According to transition-state theory on optB88-vdW//r²SCAN+rVV10, the reaction O-H* + Mo(NMe2)4 → O-Mo(NMe2)3* + HNMe2 (Mo(NMe2)4 = tetrakis(dimethylamido)molybdenum) on β-Si3N4(0001) with 6.0 OH and 6.0 NH per nm² (1.50 nm² cell, gas at 10 Pa) (remark: r2SCAN+rVV10 missed its lab check on sticking probabilities; from a constrained structure, not a true saddle; the slab has a lower form; with estimated vibrations) has a base-10 logarithm of the per-site net rate in s⁻¹ at 150 °C, assuming no competing reactions of 1.4, a base-10 logarithm of the per-site net rate in s⁻¹ at 250 °C, assuming no competing reactions of 0.4, a base-10 logarithm of the per-site net rate in s⁻¹ at 350 °C, assuming no competing reactions of -0.3 and a base-10 logarithm of the per-site net rate in s⁻¹ at 450 °C, assuming no competing reactions of -0.8.

According to r²SCAN+rVV10//rev-vdW-DF2, CH₃NC(CH₃)(O)NCH₃* on Ir(111) (remark: the same calculation in rev-vdW-DF2 missed its lab check) has an E_f (vs. CH₄(g), NH₃(g), H₂O(g), H₂(g)) of 4.38 eV.

According to PBEsol ΔSCF on HSE06 geometries, a Si atom (bonded to 1 O at 1.65 Å, 1 N at 1.79 Å and 2 C at 1.80 to 1.92 Å; 1.8 Å from the defect's centre; 0.7 Å into the 4H-SiC from the interface) at a C dangling bond (backed by three Si) (charge -1; 0.7 Å into the 4H-SiC from the interface) in a stack of nitrided 4H-SiC(112̄0)/SiO₂ stack (remark: atoms' shifts narrowly missed their lab check; one small model of the interface; the frozen core made Si's shifts 12% too large in test molecules) has a Si 2p binding energy shift with respect to the average in the interior of defect-free 4H-SiC of -0.07 eV, an initial-state Si 2p CLS vs. the mean line of the defect-free 4H-SiC interior of -0.45 eV and a core-hole relaxation contribution to the Si 2p chemical shift vs. the defect-free 4H-SiC interior average of 0.38 eV.

At the r²SCAN+rVV10 level, CO adsorbed on bare NiAl(110) (coverage 1.08 per nm², intact) shows a length of the shortest adsorbate-to-surface C-Ni bond of 1.75 Å and a largest-magnitude change in C-O bond length on adsorption (signed) of 0.020 Å.

At the r²SCAN+rVV10 level, polar orthorhombic ZrO₂ (space group 29) with cation-site Ba at 3.12% and compensating O vacancies on 1.56% of the O sublattice ((001) film with ε_xx = ε_yy = +3% in the film plane, one Zr₃₁BaO₆₃ SQS supercell, homogeneous reversal, former spacer layers carrying the polarization afterwards and former polar layers acting as spacers) (remark: not checked against measurements; the path passes a structure below both polar states) shows a ΔE_sw (switching barrier) of 14.4 meV per formula unit.

According to r²SCAN-D4//ωB97X-D3(BJ), the reactant complex of the gas-phase insertion NbH3Cp2 + SiH2 → NbH2(SiH3)Cp2 (total electron spin 0) (remark: not checked against measurements) has a H − H(separated reactants) at 298 K of -119.2 kJ mol⁻¹.

At the CCSD(T)//PBE0-D3(BJ) level, the gas-phase reaction ZnMe(StBu) → ZnMe + StBu (remark: not checked against measurements) shows a BDE_298 of 350.1 kJ mol⁻¹.

At the r²SCAN+rVV10//rev-vdW-DF2 level, Al(CH₃)Cl₂* dissociation to Al(CH₃)Cl* + Cl* at the (0001) surface of ruthenium (remark: the same calculation in rev-vdW-DF2 missed its lab check; a bond is so stretched that an adsorbate may be little more than its pieces; the path may not begin at the reactant's pose; no saddle, as the path falls straight to the products) shows a proposed-path barrier height above the adsorbed initial state of 0.12 eV.

At the LDA level, scandium-doped wurtzite GaN (25% of cation sites) (zero stress, one Ga₃₆Sc₁₂N₄₈ SQS supercell, best unconstrained minimum-energy path found for switching 48 f.u.) (remark: not checked against measurements) shows a ΔE_sw (switching barrier) of 94.4 meV per formula unit.

According to HSE06 (relaxed in HSE06), hydrogen interstitial in low-density a-InGaZnO₄ with a density of 5.24 g cm⁻³ (mean over sites, E_F = E_CBM, vs. ½H₂) (remark: a learned potential made the glass; not checked against measurements) has an E^f (q = +1) of -0.59 eV and an E_form at charge -1 (only hydride sites included at charge -1) of 0.82 eV.

At the rev-vdW-DF2 level, a 6-atom Re cluster on monolayer WSe2 (lowest form found, unreacted with the surface) (remark: the same calculation in r2SCAN+rVV10 missed its lab check) shows a ΔE per atom relative to bulk metal of 3.27 eV and an average energy per atom needed to remove all atoms of the cluster from the surface to vacuum as free atoms of 4.82 eV.

According to ωB97X-D3(BJ), gaseous TaH2Cl3 (name: trichlorodihydridotantalum) has a largest Cl–Ta–H bond angle of 119 degrees and a H–Ta–H interatomic angle of 122 degrees.

According to r2SCAN, an Oᵢ center in iridium monosilicide [No. 62] (lowest-energy site, O coordinated by 1 Si and 3 Ir) has a d_min(O-Si) of 1.67 Å, a d_min(O-Ir) of 2.14 Å and a separation of the oxygen atom from the closest ideal O-neighboring silicon lattice site of 1.22 Å.

According to r²SCAN+rVV10, Pca21-phase ZrO₂ in which Si fills adjacent cation planes normal to b in turn, on 6.25% of the cation sites (shift-across path via Pbcm (O crosses the cation planes), homogeneous reversal, Zr₃₀Si₂O₆₄ cell, zero stress) (remark: not checked against measurements) has a ΔE_sw (switching barrier) of 184.3 meV per formula unit, an energy of the switched state referenced to the as-built state, dopants staying on the same sites of 0.0 meV per formula unit and a P_s along c (ΔP/2) of 80.3 μC/cm².

At the r²SCAN+rVV10 level, the reaction Mo(HCOO)3* → Mo(HCOO)3(g) at the added Mo atom (originally bonded to 4 Mo) on Mo(110) with an adatom (1.75 nm² cell) (remark: not checked against measurements; a state may be metastable) shows a desorption energy of the etching product of 6.28 eV.

At the ωB97M-V//ωB97X-D3(BJ) level, gaseous CH3CHCH (remark: not checked against measurements) shows an adiabatic IE with rearrangement upon ionization of 7.16 eV.